Simulation summary

crystal; case; method; remark; result
amorphous InGaZnO4 of low density (5.24 g/cm³); "O atom (bonded to 2 Ga and 2 Zn; 3.13 Å from the defect) at an O vacancy (charge 0; the missing O was bonded to 2 Ga and 1 Zn; nearest metals Ga at 1.7 Å, Ga at 1.8 Å, Zn at 1.9 Å, Zn at 2.9 Å and Zn at 3.6 Å)"; DFT-r2SCAN; "not checked against measurements; a learned potential made the glass; with the core hole its sign may differ"; "O 1s XPS binding energy shift (initial-state approximation) referenced to the mean of all O sites in the defect-free film 0.29 eV; initial-state O 1s core-level binding energy shift relative to the same atom in the defect-free structure -0.45 eV"
α-cristobalite SiO2(101) with 4.9 Q³ silanols/nm²; "O atom (in C2H8NOSi; bonded to H and Si; accepting an H bond from O, donating an H bond to O) of the adsorbed product of the step O-SiH(NMe2)2* + H2O → O-SiH(NMe2)(OH)* + HNMe2 (earlier: SiH(NMe2)3 binds at O-H and loses NMe2 as HNMe2), coverage = 0.61/nm2"; r²SCAN ΔSCF on r²SCAN+rVV10 geometries; "not checked against measurements; the product may have lower forms"; "shift in O 1s core ionisation energy relative to oxygen attached to 2 H in H2O gas -1.54 eV; O 1s initial-state shift vs. O bound to 2 H in H2O(g) 0.59 eV; final-state contribution to the O 1s core-level shift relative to O bonded to 2 H in gas-phase H2O -2.13 eV"
Pca2_1 HfO2 (011) slab in vacuum (12 cation layers); without surface passivation, polar axis along [001]; r²SCAN+rVV10; "not checked against measurements; it may have no barrier to the lower form; only metastable"; vacuum level difference between the polar faces (positive minus negative) -3.03 eV
a layer of atomic N on the Ru(0001) surface; 10.5 N atoms/nm²; RPBE on rescaled rev-vdW-DF2 geometries; "the same calculation in rev-vdW-DF2 missed its lab check on pure metals; metastable, as a structure with two adatoms bonded lies lower"; mean adsorption energy per N atom (N taken from gaseous NH3 minus 3/2 H2, negative if exothermic) 0.84 eV